Task: estimate the r²SCAN+rVV10 result for the reaction SiH2* → SiH* + H* (decomposition of an adsorbed fragment; the group's H moves to a surface Si atom that is bonded to its site) bridging neighbouring atoms of two dimers in one row (Si and Si) on otherwise clean Si(001)-2×1 under −1.5% in-plane strain (2.29 nm² surface cell).
Answer: R(H-Si) in the transition-state geometry, new bond 1.68 Å, TS bond length of the Si–H bond that is cleaved 1.83 Å and lower bound on ν_imag at the transition state 285 cm⁻¹